Simulation summary

CuCsO2 in Cmcm
functional: r2SCAN meta-GGA
heat of formation: -1.14 eV/atom

Bi2GeTe4 in R-3m
functional: HSE06 hybrid DFT
remark: without spin-orbit coupling
calculated band gap E_g: 1.00 eV
expt.: band gap 0.18 eV

Bi3SbS6 in P2_1/m
functional: HSE06 with spin-orbit coupling
calculated band gap E_g: 1.42 eV

Co2GeP in P21/c
functional: r2SCAN meta-GGA
G: 119 GPa
Young's modulus (Y): 295 GPa